{"compound": "ordered Hf0.75Ti0.25N", "space_group": "P4/mmm", "system": "neutral nitrogen-site vacancy (V_N) (next to 2 Hf and 4 Ti), 32-atom cell, chemical potentials of the pure elements", "method": "SG4", "remark": "doubtful: it includes the strain energy of another functional's geometry", "E_form [eV]": 2.85}
{"compound": "In3Rh2Ti3", "space_group": "P-62m", "method": "HSE06", "density of states N(E) averaged over approximately EF ± 0.4 eV [states/eV per atom]": 0.348}
{"compound": "La6IrO12", "space_group": "R-3", "system": "neutral La interstitial, 38-atom cell, from the pure elements", "method": "HSE06", "remark": "doubtful: it includes the strain energy of another functional's geometry", "E_form [eV]": -4.57}
{"compound": "LaScPd2Ga2", "space_group": "P-3m1", "method": "PET-MAD-S 1.6 (machine-learned potential)", "incompressibility [GPa]": 82}
{"compound": "SrPtGa3", "space_group": "I4mm", "system": "Au substituting for Pt, 1 in 5", "method": "r²SCAN", "density of states N(E) averaged over approximately EF ± 0.4 eV [states/eV per atom]": 0.389}
{"compound": "ZnSrSi", "space_group": "P6_3/mmc", "system": "neutral interstitial carbon (C_i), 24-atom cell, chemical potentials of the pure elements", "method": "HSE06", "remark": "doubtful: it includes the strain energy of another functional's geometry", "E_form [eV]": 2.98}
{"compound": "RhIrW2", "space_group": "I4/mmm", "system": "(100) face, 3.9 Å thick layer", "method": "r²SCAN", "surface energy per unit area [J m⁻²]": 3.22}
{"compound": "Ni2Pt7Cu5W2", "space_group": "I-42m", "method": "PBEsol+DMFT", "largest lasting magnetic moment of any d shell in the paramagnetic regime [μ_B]": 0.216, "highest instantaneous on-site magnetic moment of the d electrons [μ_B]": 0.993, "effective mass enhancement": 1.172}
{"compound": "Sn2Pd8Pt", "system": "(001) film, around 12 Å in thickness, indices relative to the ordered structure's axes", "method": "HSE06", "density of states N(E) averaged over approximately EF ± 0.2 eV [states/eV per atom]": 0.304}
{"compound": "Zn3FeY4", "space_group": "P4/mmm", "method": "HSEsol", "density of states N(E) averaged over approximately EF ± 0.4 eV [states/eV per atom]": 0.628, "spin polarization near the Fermi level [%]": -4.45, "maximum local spin moment [μ_B]": 3.364}
{"compound": "AuPd9Mg2", "space_group": "P4/mmm", "method": "HSE06", "density of states N(E) averaged over approximately EF ± 0.4 eV [states/eV per atom]": 0.617}
{"compound": "Al5Ir4Nb", "space_group": "P4/mmm", "system": "(110) face, 6.3 Å thick layer", "method": "HSE06", "density of states N(E) averaged over approximately EF ± 0.2 eV [states/eV per atom]": 0.472}
{"compound": "ScLu3O6", "space_group": "R-3", "system": "substitutional lanthanum impurity at the scandium site (La_Sc) (site 1 of 2), site fraction 1/4", "method": "r²SCAN", "remark": "doubtful: two programs disagree under PBEsol", "substitution energy E_sub [eV]": 2.35}
{"compound": "Ga6Rh4Sr", "space_group": "P-6m2", "system": "neutral native strontium interstitial (Sr_i), calculated in a cell of 33 atoms", "method": "PBEsol", "largest displacement magnitude among host-lattice atoms [Å]": 1.232}
{"compound": "Ga2Zn2SrBa2", "space_group": "R-3m", "method": "PBEsol", "formation energy per atom [eV atom⁻¹]": -0.31}
{"compound": "In6Pd", "space_group": "P4/mmm", "system": "neutral native indium interstitial (In_i), palladium-rich, 28 atoms/cell", "method": "MS-B86bl", "remark": "doubtful: it includes the strain energy of another functional's geometry", "E_form [eV]": 0.82}